Relaxed structures from a DFT study of a free-standing (110) film of 6 cation layers cut from tetragonal (P42/nmc) ZrO2; indexed on a 3.6 × 3.6 × 5.2 Å cell, with 1 × (O replaced by 2 Cl) on each face per 26 Å² cell

They can include metastable forms, forms that only their symmetry keeps from distorting, and reference structures, such as a clean host or a free molecule. Many lattices were held, and may come from another functional. Learned potentials proposed many of the starting structures, and made any amorphous part.

A film (4 Cl, 22 O and 12 Zr atoms), relaxed in r2SCAN+rVV10:
38
Lattice="5.0837 0 0 0 5.2038 0 0 0 32.5" pbc="T T F"
Cl 4.456 4.05 6.999
Cl 4.521 1.525 8.533
O 1.813 4.967 8.584
Zr 0.278 3.993 9.221
Zr 2.591 0.923 9.927
O 1.565 2.66 10.155
O 3.859 4.541 10.725
O 1.26 5.06 11.159
O 3.536 1.803 11.652
Zr 2.344 3.447 12.042
Zr 4.861 0.519 12.482
O 0.986 2.175 12.866
O 3.783 4.139 13.444
O 1.281 4.576 13.75
O 4.103 1.34 14.309
Zr 0.213 2.992 14.709
Zr 2.745 0.067 15.133
O 1.563 1.722 15.536
O 3.832 3.685 16.102
O 1.254 4.126 16.399
O 3.524 0.885 16.965
Zr 2.342 2.541 17.367
Zr 4.874 4.82 17.792
O 0.984 1.268 18.192
O 3.806 3.236 18.75
O 1.303 3.672 19.057
O 4.1 0.433 19.635
Zr 0.225 2.089 20.018
Zr 2.743 4.365 20.458
O 1.55 0.804 20.849
O 3.827 2.751 21.341
O 1.227 3.269 21.776
O 3.521 5.15 22.346
Zr 2.495 1.684 22.574
Zr 4.808 3.817 23.279
O 3.273 2.844 23.917
Cl 0.565 1.081 23.968
Cl 0.631 3.76 25.501
